First-principles data

formula; case; method; remark; result
MoSi2; step along [001] on the (110) surface, C11b structure, unreconstructed, one layer high, from the vicinal (320) surface with terraces 11.3 Å wide; DFT-PBEsol; such dipoles came out smaller than the few measured ones; dipole moment per step-edge period μ_step (positive for a work function decrease) -0.514 D
rearranged bare monoclinic HfO2(001) after adsorption of 11.4 HBr/nm²; reaction HBr(g) → HBr(surface, split or whole), in-plane supercell area: 1.05 nm2; rev-vdW-DF2//r2SCAN+rVV10; "not checked against measurements; a rebuilt layer, which a real surface needn't reach"; "average reaction energy from zero to this coverage -1.07 eV; mean reaction energy between 8.5 nm⁻² and this coverage -0.60 eV"
(101) face of alpha-cristobalite SiO2 carrying 4.9 hydroxyls per square nanometre as single silanols; "F atom (in C2F3O2; bonded to C; one of 3 alike) of the adsorbed product of the step OH* + CF3COOH → O2CCF3* + H2O, adsorbed at an areal density of 0.61/nm²"; r2SCAN ΔSCF on r2SCAN+rVV10 geometries; "not checked against measurements; the product may have lower forms"; "F 1s CLS vs. C-bonded F in gas-phase CF3COOH -0.49 eV; initial-state F 1s chemical shift referenced to C-bonded F in the free CF3COOH molecule 0.13 eV; F 1s core-level shift minus its initial-state part, relative to F bonded to C in gas-phase CF3COOH -0.62 eV"
dimer-reconstructed Si(100)-(2×1) surface with each dimer atom capped by one Br; etch step (*Si)2(*SiBr)SiBr + H(g) → Si-H-Si, with the radical bridging the two atoms whose bond has parted (H• breaking the Si-Si back bond), in-plane supercell area: 1.18 nm2; r2SCAN+rVV10; not checked against measurements; "adsorption energy of the reactant in the initial state, negative when bound -0.09 eV; ΔE from the separated reactants to the product -0.84 eV"